Calculated properties

Task: estimate the r2SCAN with semicore states result for an O atom (bonded to 3 Ga at 1.85 to 1.95 Å) in amorphous Ga2O3 (defect-free, quenched sample 8) (remark: such values missed their lab check; a learned potential made the glass).
Answer: nuclear quadrupole coupling constant C_Q of ¹⁷O 5.01 MHz

Task: estimate the r2SCAN on HSE06 geometries result for chlorine replacing oxygen adjacent to calcium replacing aluminum in α-Al2O3 (q = +1, S = 1/2, approximately C1 symmetry).
Answer: total spin-up minus spin-down population of the Al atoms -0.01 electrons, total spin-up minus spin-down population of the Ca atoms 0.02 electrons, total spin-up minus spin-down population of the Cl atoms 0.00 electrons and total spin-up minus spin-down population of the O atoms 0.99 electrons